Task: estimate the LAK result for a sheet of AlInGa4Se6 (remark: doubtful: it includes the strain energy of another functional's geometry).
Answer: enthalpy of mixing from the two-dimensional end members AlGa$_5$Se$_6$ and AlIn$_5$Se$_6$ of the same structure type 5.552 meV per atom